Computed values

Crystal & Method & Remark & Result \\
\hline
Gd2O3(110) [Ia-3]/MgF2(100) [P42/mnm] heterointerface & r2SCAN+rVV10 with HSE06 band edges & 4f levels left out & valence band discontinuity ΔEv (positive if higher in Gd2O3) 3.83 eV; conduction band discontinuity ΔEc (positive if higher in Gd2O3) -0.406 eV \\
bilayer with PtSSe on top of GeI2 & r2SCAN+rVV10 & - & interlayer binding energy per unit area 12.1 meV Å⁻²; d_int 3.63 Å; interface dipole barrier 0.100 eV \\
ZnS(110) [F-43m]/Y3TaO7(100) [C2221] heterointerface & r2SCAN+rVV10 with HSE06 band edges & - & valence band discontinuity ΔEv (positive if higher in ZnS) 0.745 eV; conduction band discontinuity ΔEc (positive if higher in ZnS) -0.916 eV \\
NiSi/InGaAs2(001) stack & r2SCAN with HSE06 band edges & this method failed a lab check: a barrier's change between two contacts on one III–V crystal; this method failed a lab check: a barrier's change between two nitrides or other such compounds on Si or Ge & Schottky barrier Φn 0.0809 eV; Schottky barrier Φp 0.438 eV \\